DFT results

- a parallel bilayer of CaI2 in AbC AbC stacking, sites lettered from the bottom, anions in capitals: optB86b-vdW (remark: not checked against measurements) interlayer shear frequency ω_S in the rigid-layer model 13.0 1/cm, rigid-layer breathing mode frequency 24.8 1/cm